First-principles data

rhombohedral In5N4P (R3m) (under 5 GPa pressure) was studied in DFT (LDA), where its calculated VBM–CBM gap equals 0.00 eV.
Within DFT-r2SCAN, Ni6SnSb (P-6m2) is found to have a near-Fermi-level density of states (DOS, window half-width ≈ 0.4 eV) of 0.743 states/eV per atom, a maximum zone-centre vibrational frequency of the computational cell of 265.7 cm-1 and a mixing energy relative to Ni3Sn and Ni3Sb in the P63/mmc structure of -3.891 meV atom⁻¹.